First-principles data

According to PBE, Ge-site In (In<sub>Ge</sub>) (site 1 of 3) in Ge<sub>3</sub>SiO<sub>8</sub> in P2, No. 3 (1 in every 6 substituted) has a total spin moment m<sub>s</sub> of the cell of 1 Bohr magnetons and a largest local magnetic moment (spin contribution) of 0.181 Bohr magnetons.
According to LDA, a neutral native N interstitial (N<sub>i</sub>) in cubic BN (32-atom supercell) has a total spin moment m<sub>s</sub> of the cell of 1 Bohr magnetons and a largest local magnetic moment (spin contribution) of 0.309 Bohr magnetons.
At the PBE+D3(BJ) level, As substituting for Te (site 3 of 3) in a sheet of Al2TeSe (11.1% As) shows a total spin moment m<sub>s</sub> of the cell of 1 Bohr magnetons and a largest local magnetic moment (spin contribution) of 0.404 Bohr magnetons.
According to PBEsol, Sb-site Si (Si<sub>Sb</sub>) (site 4 of 4) in Al<sub>3</sub>AsSb<sub>2</sub> in P3m1, No. 156 (6.25% Si doping) (remark: doubtful) has a total spin moment m<sub>s</sub> of the cell of 0.292 Bohr magnetons and a largest local magnetic moment (spin contribution) of 0.013 Bohr magnetons.
According to HSEsol, Ti substituting for Ga in Ag2InGaTe4 in I-4 (1 in 5) has a total spin moment m<sub>s</sub> of the cell of 1 Bohr magnetons and a largest local magnetic moment (spin contribution) of 0.919 Bohr magnetons.
According to r2SCAN, the neutral Li interstitial (Li<sub>i</sub>) in SiO<sub>2</sub> in P6<sub>3</sub>22, No. 182 (36-atom supercell) (remark: doubtful) has a total spin moment m<sub>s</sub> of the cell of 0.333 Bohr magnetons and a largest local magnetic moment (spin contribution) of 0.018 Bohr magnetons.
At the r2SCAN+rVV10 level, a neutral Co vacancy in CoC2N2S2 in C2/m (28-atom cell) shows a total spin moment m<sub>s</sub> of the cell of 1 Bohr magnetons and a largest local magnetic moment (spin contribution) of 0.565 Bohr magnetons.
At the r2SCAN level, neutral antisite Nb on the Si sublattice (Nb<sub>Si</sub>) (site 2 of 2) in ScSi<sub>2</sub>NbO<sub>8</sub> in I-4m2, No. 119 (36-atom supercell) shows a total spin moment m<sub>s</sub> of the cell of 1 Bohr magnetons and a largest local magnetic moment (spin contribution) of 0.271 Bohr magnetons.
At the PBE+U level, S-site As (As<sub>S</sub>) (site 1 of 6) in CdZnS<sub>2</sub> in P3m1, No. 156 (5.56% As doping) (remark: doubtful: the moment doesn't fit the electron count, so bands are partly filled on this k-mesh) shows a total spin moment m<sub>s</sub> of the cell of 0.751 Bohr magnetons and a largest local magnetic moment (spin contribution) of 0.159 Bohr magnetons.
At the r2SCAN+D3(BJ) level, Ga-site Fe (Fe<sub>Ga</sub>) (site 4 of 4) in Ga<sub>4</sub>Te<sub>3</sub>S in P1, No. 1 (1 in every 16 substituted) shows a total spin moment m<sub>s</sub> of the cell of 5 Bohr magnetons and a largest local magnetic moment (spin contribution) of 3.461 Bohr magnetons.
At the WC level, a neutral Zn vacancy (V<sub>Zn</sub>) (site 2 of 2) in Cd<sub>3</sub>Zn<sub>2</sub>S<sub>5</sub> in Cm, No. 8 (30-atom supercell) (remark: doubtful: the moment doesn't fit the electron count, so bands are partly filled on this k-mesh) shows a total spin moment m<sub>s</sub> of the cell of 1.094 Bohr magnetons and a largest local magnetic moment (spin contribution) of 0.227 Bohr magnetons.
At the PBE level, a neutral Mg vacancy (V<sub>Mg</sub>) in InGaMgO<sub>4</sub> in R3m, No. 160 (28-atom supercell) shows a total spin moment m<sub>s</sub> of the cell of 2 Bohr magnetons and a largest local magnetic moment (spin contribution) of 0.382 Bohr magnetons.
According to LDA, In substituting for Pb (5-fold site) in Pb2SO5 in C2/m (12.5% In) has a total spin moment m<sub>s</sub> of the cell of 1 Bohr magnetons and a largest local magnetic moment (spin contribution) of 0.715 Bohr magnetons.
At the optB86b-vdW level, Se-site Bi (Bi<sub>Se</sub>) in 2H β-GaSe (6.25% Bi doping, -0.8% biaxial strain in the (0001) plane) (remark: doubtful: the moment doesn't fit the electron count, so bands are partly filled on this k-mesh) shows a total spin moment m<sub>s</sub> of the cell of 0.556 Bohr magnetons and a largest local magnetic moment (spin contribution) of 0.161 Bohr magnetons.
At the HSE06 level, Sb-site S (S<sub>Sb</sub>) (site 5 of 5) in InAl<sub>4</sub>Sb<sub>5</sub> in Cm, No. 8 (1 in every 15 substituted) (remark: doubtful) shows a total spin moment m<sub>s</sub> of the cell of 0.500 Bohr magnetons and a largest local magnetic moment (spin contribution) of 0.085 Bohr magnetons.
According to PBE, a neutral S vacancy (V<sub>S</sub>) (next to 3 Cr and 1 Cu) in CuAlCr<sub>4</sub>S<sub>8</sub> in F-43m, No. 216 (28-atom supercell) (remark: doubtful: the moment doesn't fit the electron count, so bands are partly filled on this k-mesh) has a total spin moment m<sub>s</sub> of the cell of 25.24 Bohr magnetons and a largest local magnetic moment (spin contribution) of 3.208 Bohr magnetons.
At the PBE+D3(BJ) level, O-site F (F<sub>O</sub>) (next to 3 W) in WVO<sub>4</sub> in P-6m2, No. 187 (1 in every 16 substituted) shows a total spin moment m<sub>s</sub> of the cell of 1.864 Bohr magnetons and a largest local magnetic moment (spin contribution) of 0.327 Bohr magnetons.
At the PBEsol level, P-site Si (Si<sub>P</sub>) in Al<sub>2</sub>NP in P3m1, No. 156 (11.1% Si doping) (remark: doubtful) shows a total spin moment m<sub>s</sub> of the cell of 0.259 Bohr magnetons and a largest local magnetic moment (spin contribution) of 0.036 Bohr magnetons.
According to vdW-DF-cx, substitutional gallium on the tin site in KLiSnN2 in #115 (1 out of 6) has a total spin moment m<sub>s</sub> of the cell of 1 Bohr magnetons and a largest local magnetic moment (spin contribution) of 0.151 Bohr magnetons.
At the PBE+D3 level, Ga-site Cd (Cd<sub>Ga</sub>) (site 4 of 4) in Ga<sub>4</sub>Se<sub>3</sub>S in P3m1, No. 156 (1 in every 16 substituted) (remark: doubtful) shows a total spin moment m<sub>s</sub> of the cell of 0.199 Bohr magnetons and a largest local magnetic moment (spin contribution) of 0.039 Bohr magnetons.
At the PBEsol level, a neutral Al vacancy in InSc2AlN4 in P-4m2 (32-atom cell) (remark: doubtful: the moment doesn't fit the electron count, so bands are partly filled on this k-mesh) shows a total spin moment m<sub>s</sub> of the cell of 0.873 Bohr magnetons and a largest local magnetic moment (spin contribution) of 0.130 Bohr magnetons.
At the LDA level, a neutral W vacancy (V<sub>W</sub>) in WSe<sub>2</sub> in P6<sub>3</sub>/mmc, No. 194 (biaxially strained by -1.2% in the (0001) plane, cell of 24 atoms) shows a total spin moment m<sub>s</sub> of the cell of 0.000 Bohr magnetons and a largest local magnetic moment (spin contribution) of 0.000 Bohr magnetons.
At the LDA level, Cd-site vanadium in CdHgSTe in P3m1, No. 156 (+0.8% biaxial strain in the (0001) plane (indexed on the ordered cell), 11.1% V doping) (remark: doubtful: the moment doesn't fit the electron count, so bands are partly filled on this k-mesh) shows a total spin moment m<sub>s</sub> of the cell of 2.25 Bohr magnetons and a largest local magnetic moment (spin contribution) of 2.265 Bohr magnetons.
According to PBEsol, a neutral Cd vacancy (next to 1 S and 3 Se) in Cd2HgS2Se in P3m1 (24-atom cell) (remark: doubtful: the moment doesn't fit the electron count, so bands are partly filled on this k-mesh) has a total spin moment m<sub>s</sub> of the cell of 0.672 Bohr magnetons and a largest local magnetic moment (spin contribution) of 0.075 Bohr magnetons.